When gaseous CuCl(PF3) (name: chloro(trifluorophosphine)copper) is calculated with ωB97M-V//ωB97X-D3(BJ), the Cl 3p contribution to the hole orbital after ionisation without geometry relaxation is 77 %, the Cu 3d contribution to the hole orbital after ionisation without geometry relaxation is 19 % and the √⟨r²⟩ of the orbital emptied upon vertical ionization is 1.5 Å.
We ran ωB97M-V//ωB97X-D3(BJ) on gaseous PCl2(OiPr) (name: dichloro(isopropoxy)phosphine) and found that its Cl 3p contribution to the hole orbital after ionisation without geometry relaxation is 43 %, its P 3p contribution to the hole orbital after ionisation without geometry relaxation is 29 %, its P 3s contribution to the hole orbital after ionisation without geometry relaxation is 18 % and its √⟨r²⟩ of the orbital emptied upon vertical ionization is 1.9 Å.
We ran ωB97M-V//ωB97X-D3(BJ) on gaseous NbF2Cl3 (name: trichlorodifluoroniobium) and found that its Cl 3p contribution to the hole orbital after ionisation without geometry relaxation is 85 %, its F 2p contribution to the hole orbital after ionisation without geometry relaxation is 12 % and its √⟨r²⟩ of the orbital emptied upon vertical ionization is 1.5 Å.
We ran ωB97M-V//ωB97X-D3(BJ) on gaseous ZnCl2(AsH3) (name: (arsine)dichlorozinc) and found that its Cl 3p contribution to the hole orbital after ionisation without geometry relaxation is 60 %, its As 4p contribution to the hole orbital after ionisation without geometry relaxation is 24 %, its As 4s contribution to the hole orbital after ionisation without geometry relaxation is 6 %, its H 1s contribution to the hole orbital after ionisation without geometry relaxation is 4 %, its Zn 3d contribution to the hole orbital after ionisation without geometry relaxation is 4 % and its √⟨r²⟩ of the orbital emptied upon vertical ionization is 2.5 Å.
We ran ωB97M-V//ωB97X-D3(BJ) on gaseous SbFCl2 (name: dichlorofluoroantimony) and found that its Cl 3p contribution to the hole orbital after ionisation without geometry relaxation is 50 %, its Sb 5p contribution to the hole orbital after ionisation without geometry relaxation is 20 %, its Sb 5s contribution to the hole orbital after ionisation without geometry relaxation is 20 %, its F 2p contribution to the hole orbital after ionisation without geometry relaxation is 7 % and its √⟨r²⟩ of the orbital emptied upon vertical ionization is 2.1 Å.
We ran ωB97M-V//ωB97X-D3(BJ) on gaseous BCl3(AsH3) (name: (arsine)trichloroboron) and found that its Cl 3p contribution to the hole orbital after ionisation without geometry relaxation is 63 %, its As 4p contribution to the hole orbital after ionisation without geometry relaxation is 24 %, its As 4s contribution to the hole orbital after ionisation without geometry relaxation is 6 %, its H 1s contribution to the hole orbital after ionisation without geometry relaxation is 5 % and its √⟨r²⟩ of the orbital emptied upon vertical ionization is 2.2 Å.
When gaseous Al2Cl6 (name: aluminium trichloride dimer) is calculated with ωB97M-V//ωB97X-D3(BJ), the Cl 3p contribution to the hole orbital after ionisation without geometry relaxation is 99 % and the √⟨r²⟩ of the orbital emptied upon vertical ionization is 3.2 Å.
We ran ωB97M-V//ωB97X-D3(BJ) on gaseous TaCl4(OtBu) (name: (tert-butoxo)tetrachlorotantalum) and found that its Cl 3p contribution to the hole orbital after ionisation without geometry relaxation is 100 % and its √⟨r²⟩ of the orbital emptied upon vertical ionization is 2.5 Å.
We ran ωB97M-V//ωB97X-D3(BJ) on gaseous ScCl3(OH2) (name: aquatrichloroscandium) and found that its Cl 3p contribution to the hole orbital after ionisation without geometry relaxation is 100 % and its √⟨r²⟩ of the orbital emptied upon vertical ionization is 2.5 Å.
When gaseous WF5Cl (name: chloropentafluorotungsten) is calculated with ωB97M-V//ωB97X-D3(BJ), the Cl 3p contribution to the hole orbital after ionisation without geometry relaxation is 86 %, the F 2p contribution to the hole orbital after ionisation without geometry relaxation is 10 % and the √⟨r²⟩ of the orbital emptied upon vertical ionization is 1.4 Å.
When gaseous Ga(SiMe3)Cl2 (name: dichloro(trimethylsilyl)gallium) is calculated with ωB97M-V//ωB97X-D3(BJ), the Cl 3p contribution to the hole orbital after ionisation without geometry relaxation is 36 %, the Si 3p contribution to the hole orbital after ionisation without geometry relaxation is 26 %, the Ga 4s contribution to the hole orbital after ionisation without geometry relaxation is 10 %, the C 2p contribution to the hole orbital after ionisation without geometry relaxation is 10 %, the Ga 4p contribution to the hole orbital after ionisation without geometry relaxation is 7 % and the H 1s contribution to the hole orbital after ionisation without geometry relaxation is 6 %.
When gaseous TiCl(OH)3 (name: chlorotrihydroxotitanium) is calculated with ωB97M-V//ωB97X-D3(BJ), the Cl 3p contribution to the hole orbital after ionisation without geometry relaxation is 81 %, the O 2p contribution to the hole orbital after ionisation without geometry relaxation is 17 % and the √⟨r²⟩ of the orbital emptied upon vertical ionization is 1.6 Å.
When gaseous PtCl2(CO)2 (name: dicarbonyldichloroplatinum) is calculated with ωB97M-V//ωB97X-D3(BJ), the Cl 3p contribution to the hole orbital after ionisation without geometry relaxation is 82 %, the Pt 5d contribution to the hole orbital after ionisation without geometry relaxation is 16 % and the √⟨r²⟩ of the orbital emptied upon vertical ionization is 2.0 Å.
We ran ωB97M-V//ωB97X-D3(BJ) on gaseous HfCl3(OH) (name: trichloro(hydroxo)hafnium) and found that its Cl 3p contribution to the hole orbital after ionisation without geometry relaxation is 100 % and its √⟨r²⟩ of the orbital emptied upon vertical ionization is 2.4 Å.
We ran ωB97M-V//ωB97X-D3(BJ) on gaseous ZrFCl3 (name: trichlorofluorozirconium) and found that its Cl 3p contribution to the hole orbital after ionisation without geometry relaxation is 100 % and its √⟨r²⟩ of the orbital emptied upon vertical ionization is 2.4 Å.
We ran ωB97M-V//ωB97X-D3(BJ) on gaseous SiHF2Cl (name: chlorodifluorosilane) and found that its Cl 3p contribution to the hole orbital after ionisation without geometry relaxation is 80 %, its H 1s contribution to the hole orbital after ionisation without geometry relaxation is 13 % and its √⟨r²⟩ of the orbital emptied upon vertical ionization is 1.5 Å.
We ran ωB97M-V//ωB97X-D3(BJ) on gaseous NiCl2(NH3) (name: amminedichloronickel) and found that its Cl 3p contribution to the hole orbital after ionisation without geometry relaxation is 68 %, its Ni 3d contribution to the hole orbital after ionisation without geometry relaxation is 32 % and its √⟨r²⟩ of the orbital emptied upon vertical ionization is 2.0 Å.
When gaseous HfCl4(PH3) (name: tetrachloro(phosphine)hafnium) is calculated with ωB97M-V//ωB97X-D3(BJ), the Cl 3p contribution to the hole orbital after ionisation without geometry relaxation is 55 %, the P 3p contribution to the hole orbital after ionisation without geometry relaxation is 31 %, the P 3s contribution to the hole orbital after ionisation without geometry relaxation is 7 %, the H 1s contribution to the hole orbital after ionisation without geometry relaxation is 4 % and the √⟨r²⟩ of the orbital emptied upon vertical ionization is 2.5 Å.
We ran ωB97M-V//ωB97X-D3(BJ) on gaseous SiF2Cl2 (name: dichlorodifluorosilane) and found that its Cl 3p contribution to the hole orbital after ionisation without geometry relaxation is 98 % and its √⟨r²⟩ of the orbital emptied upon vertical ionization is 2.0 Å.
We ran ωB97M-V//ωB97X-D3(BJ) on gaseous SnCl2(NMe3) (name: dichloro(trimethylamine)tin) and found that its Cl 3p contribution to the hole orbital after ionisation without geometry relaxation is 33 %, its Sn 5s contribution to the hole orbital after ionisation without geometry relaxation is 30 %, its Sn 5p contribution to the hole orbital after ionisation without geometry relaxation is 24 %, its N 2p contribution to the hole orbital after ionisation without geometry relaxation is 7 % and its √⟨r²⟩ of the orbital emptied upon vertical ionization is 2.1 Å.
We ran ωB97M-V//ωB97X-D3(BJ) on gaseous CH2Cl2 (name: dichloromethane) and found that its Cl 3p contribution to the hole orbital after ionisation without geometry relaxation is 83 %, its H 1s contribution to the hole orbital after ionisation without geometry relaxation is 11 %, its C 2p contribution to the hole orbital after ionisation without geometry relaxation is 4 % and its √⟨r²⟩ of the orbital emptied upon vertical ionization is 1.8 Å.